{"compound": "B20 CrGe", "space_group": "P213", "method": "PBEsol+DMFT", "largest lasting moment of a d shell in the paramagnet [μB]": 0.913, "largest instantaneous moment of a d shell [μB]": 2.197, "mass enhancement of the quasiparticles": 1.974}
{"compound": "TiCoSi", "space_group": "P-62m, No. 189", "system": "-1.2% uniaxial strain parallel to [11-20]", "method": "PBEsol+DMFT", "largest lasting moment of a d shell in the paramagnet [μB]": 0.160, "largest instantaneous moment of a d shell [μB]": 1.608, "mass enhancement of the quasiparticles": 1.282}
{"compound": "TaNbVSi6", "space_group": "P2, No. 3", "method": "PBEsol+DMFT", "largest lasting moment of a d shell in the paramagnet [μB]": 0.222, "largest instantaneous moment of a d shell [μB]": 1.845, "mass enhancement of the quasiparticles": 1.114}
{"compound": "HfV3C2N2", "space_group": "P3m1, No. 156", "system": "constrained to the HfTa3C2N2 lattice", "method": "PBEsol+DMFT", "largest lasting moment of a d shell in the paramagnet [μB]": 0.692, "largest instantaneous moment of a d shell [μB]": 1.906, "mass enhancement of the quasiparticles": 1.728}
{"compound": "LiNbOsPb", "space_group": "F-43m, No. 216", "method": "PBEsol+DMFT", "largest lasting moment of a d shell in the paramagnet [μB]": 0.000, "largest instantaneous moment of a d shell [μB]": 1.696}
{"compound": "Mn5Si", "space_group": "Cmmm, No. 65", "method": "PBEsol+DMFT", "largest lasting moment of a d shell in the paramagnet [μB]": 2.405, "largest instantaneous moment of a d shell [μB]": 2.849}
{"compound": "LaCoNiAs2", "space_group": "I-4m2, No. 119", "system": "-2% uniaxial strain parallel to [001]", "method": "PBEsol+DMFT", "largest lasting moment of a d shell in the paramagnet [μB]": 0.442, "largest instantaneous moment of a d shell [μB]": 1.414, "mass enhancement of the quasiparticles": 1.551}
{"compound": "NiTa2O6 (nickel tantalate)", "space_group": "C2/m, No. 12", "method": "PBEsol+DMFT", "largest lasting moment of a d shell in the paramagnet [μB]": 1.886, "largest instantaneous moment of a d shell [μB]": 1.921}
{"compound": "PdAu", "space_group": "R-3m, No. 166", "method": "PBEsol+DMFT", "largest lasting moment of a d shell in the paramagnet [μB]": 0.055, "largest instantaneous moment of a d shell [μB]": 0.640, "mass enhancement of the quasiparticles": 1.079}
{"compound": "VPd2Pt", "space_group": "P4/mmm, No. 123", "system": "biaxially strained by -2.4% in the (100) plane", "method": "PBEsol+DMFT", "largest lasting moment of a d shell in the paramagnet [μB]": 1.447, "largest instantaneous moment of a d shell [μB]": 2.279, "mass enhancement of the quasiparticles": 2.241}
{"compound": "MoGeSi", "space_group": "Imm2", "system": "on the lattice of TiGeSi", "method": "PBEsol+DMFT", "largest lasting moment of a d shell in the paramagnet [μB]": 0.118, "largest instantaneous moment of a d shell [μB]": 1.723, "mass enhancement of the quasiparticles": 1.093}
{"compound": "Ti3V3C5N", "space_group": "P4/mmm, No. 123", "method": "PBEsol+DMFT", "largest lasting moment of a d shell in the paramagnet [μB]": 0.424, "largest instantaneous moment of a d shell [μB]": 1.780, "mass enhancement of the quasiparticles": 1.280}
{"compound": "Co2AlGe2", "space_group": "P-3m1, No. 164", "method": "PBEsol+DMFT", "largest lasting moment of a d shell in the paramagnet [μB]": 0.072, "largest instantaneous moment of a d shell [μB]": 1.318, "mass enhancement of the quasiparticles": 1.242}
{"compound": "delafossite PdCoO2", "space_group": "R-3m, No. 166", "method": "PBEsol+DMFT", "largest lasting moment of a d shell in the paramagnet [μB]": 0.061, "largest instantaneous moment of a d shell [μB]": 1.030, "mass enhancement of the quasiparticles": 1.226}
{"compound": "VMo2S3Se3", "space_group": "P3m1, No. 156", "method": "PBEsol+DMFT", "largest lasting moment of a d shell in the paramagnet [μB]": 0.583, "largest instantaneous moment of a d shell [μB]": 1.945, "mass enhancement of the quasiparticles": 1.403}
{"compound": "MnRh2Ga", "space_group": "Fm-3m, No. 225", "system": "+1.5% uniaxial strain parallel to [001]", "method": "PBEsol+DMFT", "largest lasting moment of a d shell in the paramagnet [μB]": 3.891, "largest instantaneous moment of a d shell [μB]": 4.009}